Calculated properties

Compound & Space group & System & Method & Remark & Result & measured \\
\hline
ε-H$_2$Ti & I4/mmm & -0.5% biaxial strain in the (110) plane & PET-OMat-S (machine-learned potential) & - & lowest optical phonon at the zone centre (negative if imaginary) 1074 cm⁻¹ & - \\
GeMg$_4$O$_8$Si & I-4 & - & rigid-ion Morse (force field) & - & shear modulus (Hill average) 33.19 GPa; Young's modulus (Hill average) 90.68 GPa; elastic constant C11 127.3 GPa; elastic constant C12 90.57 GPa; elastic constant C13 113.1 GPa; elastic constant C33 167.1 GPa & - \\
Cd$_2$MgNiO$_4$ & P3m1 & - & HSE & - & largest spin moment on one atom 1.604 μB & - \\
MgN$_2$Si & R3m & - & GGA-PBE & - & lowest optical phonon at the zone centre (negative if imaginary) 203.7 cm⁻¹; mean electronic relative permittivity 4.816 & - \\
LaMgOsY & F-43m & on the lattice of LuYOsMg & GGA-PBEsol & - & density of states within about 0.2 eV of the Fermi level 0.709 states/eV per atom; mean Fermi velocity 4.380 10⁵ m/s & - \\
CMo$_4$N$_5$Ta$_2$ & P3m1 & - & revPBE & - & density of states within about 0.4 eV of the Fermi level 0.391 states/eV per atom & - \\
PtS$_4$Se$_2$Sn$_2$ & - & ultrathin sheet, +1.6% biaxial strain in its plane & r²SCAN & - & electron affinity 4.9 eV & - \\
Fe$_4$O$_5$Pt & P2/m & - & PBE+U & - & largest spin moment on one atom 3.720 μB & - \\
GaAlSb2 & P3m1 & +0.5% uniaxial strain along [1-100] & PET-OMat-S+D3(BJ) (machine-learned potential) & - & volume 29 Å³/atom & - \\
Li2BaTa2O7 & I4/mmm & +0.75% uniaxial strain along [110] & SCAN & - & mean electron effective mass 0.45 m_e & - \\
O$_6$Sc$_2$SnSr & R32 & - & PBE0 & - & calculated smallest direct gap 3.656 eV & - \\
Hf2ZrTi2N5 & I4/mmm & - & GGA-PBE & - & volume 11 Å³/atom & - \\
Cd$_7$Pd$_3$ & Im-3m & - & PET-OMat-S (machine-learned potential) & - & lowest optical phonon at the zone centre (negative if imaginary) -28.97 cm⁻¹ & - \\
B$_2$LuRh$_3$ & P6/mmm & - & GGA-PBEsol & - & volume 13 Å³/atom & - \\
InO$_6$ScY$_2$ & R3 & - & GGA-PBEsol & - & mean electron effective mass 0.47 m_e & - \\
HfZrTi2O8 & Pmm2 & at 2.5 GPa & PBE+U & - & calculated smallest direct gap 2.915 eV & - \\
MgPbSn2O6 & P4/mmm & - & TPSS & doubtful: it includes the strain energy of another functional's geometry & formation energy -1.6 eV/atom & - \\
C$_2$Mo & P6$_2$22 & - & LDA & - & formation energy 1.1 eV/atom & - \\
Fe$_{11}$O$_{17}$Rb & R3m & - & PBE+U & - & formation energy -1.7 eV/atom & - \\
InAl4Sb5 & R3m & - & GGA-PBEsol & - & density 4.551 g/cm³; mean distance to the nearest neighbour 2.681 Å; lattice constant a 4.413 Å; lattice constant c 53.99 Å; mean distance from the Sb site to its 4 nearest neighbours 2.702 Å & - \\
Al$_5$InN$_6$ & P31m & +3% biaxial strain in the (0001) plane & PET-OMAD-S (machine-learned potential) & - & volume 12 Å³/atom & - \\
ordered In$_{0.5}$Al$_{0.5}$N & P3m1 & +1.5% biaxial strain in the (0001) plane, other dimensions held & r2SCAN+D3(BJ) & - & lowest optical phonon at the zone centre (negative if imaginary) 154.4 cm⁻¹; mean electronic relative permittivity 5.661; long-wavelength refractive index (mean over directions) 2.379 & - \\
GaIn$_2$N$_4$Y & Cm & - & PET-MAD-S 1.6+D3(BJ) (machine-learned potential) & - & bulk modulus 137 GPa & - \\
CuF$_3$Sr & P2/m & - & GGA-PBE & - & volume 22 Å³/atom & - \\
half-Heusler AsCoTi & - & at 5 GPa & r2SCAN+rVV10 & - & calculated band gap 1.5 eV & - \\
RbMgBi & P4/nmm & - & GGA-PBEsol & - & formation energy -0.5 eV/atom & - \\
Hf$_3$S$_5$Se$_3$Zr & Pm & +3% uniaxial strain along [100] & PBE+D3(BJ) & - & hole mass (harmonic mean over directions) 0.293 m_e; energy relative to the unstrained cell 7.589 meV/atom; uniaxial stress, positive in tension 3.607 GPa & - \\
β-CrPO4 & Cmcm & -3% biaxial strain in the (001) plane & r²SCAN & not the ground state & calculated band gap 1.8 eV & - \\
S$_3$SiZn & Cc & +3% uniaxial strain along [001] & GGA-PBEsol & - & energy relative to the unstrained cell 4.813 meV/atom; uniaxial stress, positive in tension 2.635 GPa & - \\
wurtzite AlN & P63mc & - & HSE & - & calculated band gap 5.4 eV & band gap 5.9 eV (hexagonal, 293 K) \\
Ni$_4$PdPt$_3$Si$_8$ & Pm & - & LDA & - & density of states within about 0.4 eV of the Fermi level 0.282 states/eV per atom & - \\
CoPd$_3$Se$_2$Te$_2$ & P3m1 & +1.2% biaxial strain in the (0001) plane & MACE-MPA-0 (machine-learned potential) & - & energy relative to the unstrained cell 2.115 meV/atom; mean in-plane stress, positive in tension 1.465 GPa & - \\